Within N12-SX, Ge5P6SnSr3 [No. 8] is found to have a calculated minimum direct energy gap of 0.570 eV.
CdLi2S2Se2Si [No. 42] was studied in OFR2, where its electron band mass equals 0.24 m₀.
Within hybrid DFT (HSE06), Cr2O6ScV [No. 146] (remark: not the ground state) is found to have an E_onset (α = 10 μm⁻¹) of 3.659 eV, an optical reflectance for 589 nm light of 15.23 %, a refractive index at a wavelength of 589 nm of 2.280, an Im(ñ) at 589 nm of 0.000, a refractive index at a wavelength of 193 nm of 2.517 and an Im(ñ) at 193 nm of 0.328.
AgCu3Pb2S4Se2 [No. 1] was studied in hybrid DFT (HSE06), where its calculated electronic band gap equals 0.0 eV.
Within MGGAC, ordered Hf0.5Ti0.5Zr2Si2 [No. 83] (under biaxial strain of +1% in the (001) plane) is found to have a calculated electronic band gap of 0.0 eV.
Pd2Sn [No. 36] was studied in MACE-MPA-0 (machine-learned potential), where its wavenumber of the lowest-lying optical phonon at the Brillouin zone centre (negative if imaginary) equals 51.51 1/cm.
InNSr [No. 129] was studied in PET-MAD-S 1.6 (machine-learned potential) (remark: doubtful: it includes the strain energy of another functional's geometry), where its E_form equals -0.6 eV atom⁻¹.
BaAl4S7 [C2/c] was studied in hybrid DFT (HSE06), where its calculated minimum direct energy gap equals 3.895 eV.